DFT results

- Cd2HgS2Te (P3m1), (11-20) surface, 4.3 Å film: SCAN ionization energy 5.85 eV
- In3Ga3SeS2Te3, sheet: PBE (remark: doubtful: it includes the strain energy of another functional's geometry) mixing energy relative to isostructural InGaSeTe and InGaSTe sheets -1.894 meV/atom
- GaInCu2O4 (P-3m1, no. 164): MACE-MPA-0 (machine-learned potential) frequency of the lowest Γ-point optical mode (negative values denote imaginary frequencies) 44.69 1/cm
- δ-GaSe, free-standing 2D crystal, 4 layers: revPBE+D3(BJ) ionization energy 5.11 eV; vs measured: GaSe (phase not stated): ionisation energy = 5.4 eV
- PtSeTe (P3m1), (11-20) surface, 3.9 Å film: PET-OMAD-S (machine-learned potential) γ_surf 0.72 J/m2
- BaSi6N8 (Imm2, no. 44), S incorporated on the N sublattice (site 3 of 3), 1 in 16: PBE (remark: doubtful) net μ_spin per cell 0.111 μB, maximum atom-resolved spin moment 0.018 μB
- cubic TiLaO3: PBEsol electronic density of states near the Fermi level (within about 0.4 eV) 0.361 states/eV per atom
- Mg2CaSb2, (0001)-cut slab, about 8 Å thick, with Pb for the outermost Mg: HSE06@PBE (remark: doubtful: the gap is so narrow that the bands may be crossed or inverted) calculated band gap Eg 0.14 eV
- ZnCl2 (R-3m, no. 166), free-standing 2D crystal, 3 layers: rev-vdW-DF2 electron affinity 3.77 eV
- rhombohedral NbLiO3 (R3c, no. 161): GW (G0W0 from PBE) calculated band gap Eg 5.02 eV; vs measured: optical gap = 3.78 eV (single crystal, indirect, non-reduced crystal, optical absorption)
- MnNi(10-10) (R-3m, no. 166), 7.7 Å film: RPBE (remark: doubtful: it includes the strain energy of another functional's geometry) γ_surf 2.44 J/m2
- Sn2SSe (Amm2, no. 38), free-standing 2D crystal, 3 layers: HSE06@PBE (remark: doubtful) ionization energy 4.53 eV
- rock-salt AgCl (Fm-3m), (001) surface, 16.3 Å film: LDA (remark: doubtful: it includes the strain energy of another functional's geometry) γ_surf 0.36 J/m2
- AlScN2(11-20) (R-3m, no. 166), 6.1 Å film: SCAN (remark: doubtful: it includes the strain energy of another functional's geometry) γ_surf 2.64 J/m2
- Al3GaAs4(11-20) (R3m, no. 160), 4.0 Å film: LDA electron affinity 3.97 eV
- EuO(110) (Fm-3m, no. 225), 8.8 Å film: MACE-MPA-0 (machine-learned potential) γ_surf 1.00 J/m2